Ti6TaIn3 [P2_1/m] by r²SCAN -> plasma frequency 1.54 eV, root-mean-square Fermi velocity 1.77 ×10⁵ m/s, resistivity–mean free path product (ρλ) 39.7 ×10⁻¹⁶ Ω m², lowest free-carrier plasma energy 1.23 eV, Drude plasma energy (maximum over directions) 1.75 eV, figure of merit ρλ along the optimal transport axis 32.5 ×10⁻¹⁶ Ω m²
Ca3AuSb [P2_1/m] by r2SCAN+rVV10 -> average partial charge on calcium by Bader partitioning 1.32 e, average partial charge on gold by Bader partitioning -1.64 e, average partial charge on antimony by Bader partitioning -2.31 e
Ba5Ti2As6 [Pbam] by r2SCAN + SOC -> valence-band spin splitting Δv 0.00 meV, coefficient α of the SOC-induced valence-band spin splitting 0.00 eV Å, spin-splitting energy ΔE (CB) 0.00 meV, CB spin-splitting coefficient α 0.00 eV Å
BaZn3(BO3)2F2 [P-3] by r²SCAN -> average partial charge on barium by Bader partitioning 1.72 e, average partial charge on zinc by Bader partitioning 1.37 e, average partial charge on boron by Bader partitioning 2.41 e, average partial charge on oxygen by Bader partitioning -1.50 e, average partial charge on fluorine by Bader partitioning -0.82 e
LiMnP2O7 [C2] by r2SCAN + SOC -> magnetocrystalline anisotropy K 0.99 MJ/m³, magnetic anisotropy energy (MAE) 0.72 meV per magnetic atom
Dy5Tl3 [P6_3/mcm] by r²SCAN -> interband part of Im ε(ω) at a photon energy of 0.5 eV 44, interband part of Im ε(ω) at a photon energy of 0.75 eV 32, interband part of Im ε(ω) at a photon energy of 1 eV 23, interband part of Im ε(ω) at a photon energy of 1.25 eV 21, interband part of Im ε(ω) at a photon energy of 1.5 eV 23, interband part of Im ε(ω) at a photon energy of 2 eV 19
Rb2SnTeS2 [C2/m] by r2SCAN+rVV10 -> E_hull 5 meV per atom, cohesive energy 3.32 eV/atom, crystal density 3.77 g/cm³, formation energy per atom including spin-orbit coupling -1.020 eV/atom
LaNiPdSn2 [P4/nmm] by r²SCAN -> ⟨V_Bader⟩(La) 22.7 Å³, ⟨V_Bader⟩(Ni) 17.1 Å³, ⟨V_Bader⟩(Pd) 21.4 Å³, ⟨V_Bader⟩(Sn) 22.8 Å³